Simulation summary

compound	space group	functional	result
rhombohedral SrHgGa₂Cl₈	R3̄, rhombohedral	r2SCAN+rVV10	average Bader volume of Sr 19.4 Å3; average Bader volume of Hg 39.8 Å3; average Bader volume of Ga 11.0 Å3; average Bader volume of Cl 32.3 Å3
triclinic C₁₄H₁₁N₃O₂	P1̄, triclinic	r2SCAN+rVV10	average Bader volume of C 10.4 Å3; average Bader volume of H 6.6 Å3; average Bader volume of O 16.0 Å3; average Bader volume of N 11.3 Å3
Li2PrCoH8	P-3m1	r2SCAN	average Bader volume of Li 3.2 Å3; average Bader volume of Pr 19.3 Å3; average Bader volume of Co 10.9 Å3; average Bader volume of H 7.9 Å3
tetragonal Fe₁₀GaAl₅	I422, tetragonal	r2SCAN	average Bader volume of Fe 14.7 Å3; average Bader volume of Ga 16.7 Å3; average Bader volume of Al 7.6 Å3
tetragonal Ti₂Ni₉Zn	P4/mmm, tetragonal	r2SCAN	average Bader volume of Ti 8.8 Å3; average Bader volume of Ni 11.9 Å3; average Bader volume of Zn 10.5 Å3
LaMg2Sn	P4/mmm	r2SCAN	average Bader volume of La 26.6 Å3; average Bader volume of Mg 17.3 Å3; average Bader volume of Sn 46.3 Å3
rhombohedral KLi₂Cu₃As₂	R3̄m, rhombohedral	r2SCAN	average Bader volume of K 21.5 Å3; average Bader volume of Li 4.3 Å3; average Bader volume of Cu 17.1 Å3; average Bader volume of As 38.5 Å3
trigonal Hf₃CPN	P3̄m1, trigonal	r2SCAN	average Bader volume of Hf 11.9 Å3; average Bader volume of C 14.2 Å3; average Bader volume of P 20.7 Å3; average Bader volume of N 12.8 Å3
tetragonal YPd₅Sn	P4/mmm, tetragonal	r2SCAN	average Bader volume of Y 13.2 Å3; average Bader volume of Pd 19.1 Å3; average Bader volume of Sn 17.0 Å3
orthorhombic SrZn₂Al	Pnma, orthorhombic	r2SCAN	average Bader volume of Sr 21.1 Å3; average Bader volume of Zn 22.9 Å3; average Bader volume of Al 22.3 Å3
monoclinic Au₂O₂(SO₄)	Pc, monoclinic	r2SCAN	average Bader volume of Au 18.9 Å3; average Bader volume of S 3.5 Å3; average Bader volume of O 13.3 Å3
hexagonal HfZrCTe	P6̄m2, hexagonal	r2SCAN	average Bader volume of Hf 13.4 Å3; average Bader volume of Zr 13.7 Å3; average Bader volume of C 15.7 Å3; average Bader volume of Te 28.8 Å3
orthorhombic Ba₂TeBr₂F	Ibam, orthorhombic	r2SCAN+rVV10	average Bader volume of Ba 26.3 Å3; average Bader volume of Te 47.3 Å3; average Bader volume of Br 40.4 Å3; average Bader volume of F 14.8 Å3
tetragonal LaRhPF	P4/nmm, tetragonal	r2SCAN	average Bader volume of La 19.6 Å3; average Bader volume of Rh 15.9 Å3; average Bader volume of P 19.2 Å3; average Bader volume of F 12.8 Å3
orthorhombic ScCu₅Al₇	Imm2, orthorhombic	r2SCAN	average Bader volume of Sc 12.0 Å3; average Bader volume of Cu 18.0 Å3; average Bader volume of Al 11.8 Å3
MgCo4Ga11	P2/m	r2SCAN	average Bader volume of Mg 6.0 Å3; average Bader volume of Co 13.8 Å3; average Bader volume of Ga 16.8 Å3
tetragonal LaCrGa₅	P4/mmm, tetragonal	r2SCAN	average Bader volume of La 21.2 Å3; average Bader volume of Cr 13.5 Å3; average Bader volume of Ga 21.2 Å3
tetragonal Sr₂Pt₃SnGe₄	P4̄m2, tetragonal	r2SCAN	average Bader volume of Sr 18.1 Å3; average Bader volume of Pt 25.3 Å3; average Bader volume of Sn 22.5 Å3; average Bader volume of Ge 18.2 Å3
Na2CaMgSb2	Pmc21	r2SCAN+rVV10	average Bader volume of Na 10.9 Å3; average Bader volume of Ca 15.7 Å3; average Bader volume of Mg 7.9 Å3; average Bader volume of Sb 60.0 Å3
monoclinic SrPtAu₁₁	C2/m, monoclinic	r2SCAN	average Bader volume of Sr 18.0 Å3; average Bader volume of Pt 18.1 Å3; average Bader volume of Au 19.4 Å3
triclinic RbLiSb₂Cl₈	P1̄, triclinic	r2SCAN+rVV10	average Bader volume of Rb 27.8 Å3; average Bader volume of Li 4.0 Å3; average Bader volume of Sb 22.9 Å3; average Bader volume of Cl 32.4 Å3
rhombohedral CrSnSe₂	R3̄m, rhombohedral	r2SCAN	average Bader volume of Cr 10.2 Å3; average Bader volume of Sn 31.5 Å3; average Bader volume of Se 26.8 Å3
monoclinic MgAu₂In	P2/m, monoclinic	r2SCAN	average Bader volume of Mg 5.6 Å3; average Bader volume of Au 25.7 Å3; average Bader volume of In 18.4 Å3
triclinic BaAu₂GeSeS₃	P1, triclinic	r2SCAN+rVV10	average Bader volume of Ba 28.1 Å3; average Bader volume of Au 26.2 Å3; average Bader volume of Ge 13.3 Å3; average Bader volume of Se 29.4 Å3; average Bader volume of S 26.6 Å3
tetragonal Ni₃CuZn₄	I4/mmm, tetragonal	r2SCAN	average Bader volume of Ni 12.2 Å3; average Bader volume of Cu 12.1 Å3; average Bader volume of Zn 11.4 Å3
CaHfO3	R-3c	r2SCAN	average Bader volume of Ca 12.3 Å3; average Bader volume of Hf 9.7 Å3; average Bader volume of O 14.2 Å3
tetragonal GaCrVO₆	P4₂nm, tetragonal	r2SCAN+U	average Bader volume of Ga 6.8 Å3; average Bader volume of Cr 6.8 Å3; average Bader volume of V 6.2 Å3; average Bader volume of O 11.2 Å3
monoclinic Nb₂Cr₄Zn₃C₃	C2/c, monoclinic	r2SCAN	average Bader volume of Nb 14.2 Å3; average Bader volume of Cr 9.8 Å3; average Bader volume of Zn 15.2 Å3; average Bader volume of C 9.9 Å3
monoclinic Ba₂GaSe₄	P2₁/c, monoclinic	r2SCAN+rVV10	average Bader volume of Ba 27.4 Å3; average Bader volume of Ga 14.3 Å3; average Bader volume of Se 35.9 Å3
monoclinic Mg₃Mo₂O₈(OH)₂	P2₁/c, monoclinic	r2SCAN	average Bader volume of Mg 4.7 Å3; average Bader volume of Mo 11.1 Å3; average Bader volume of O 16.9 Å3; average Bader volume of H 2.0 Å3
monoclinic CsRbHgCl₄	P2₁/m, monoclinic	r2SCAN+rVV10	average Bader volume of Cs 38.7 Å3; average Bader volume of Rb 28.2 Å3; average Bader volume of Hg 23.9 Å3; average Bader volume of Cl 34.2 Å3
Ca4Ni2RhC5	C2/m	r2SCAN	average Bader volume of Ca 13.8 Å3; average Bader volume of Ni 18.1 Å3; average Bader volume of Rh 25.2 Å3; average Bader volume of C 15.0 Å3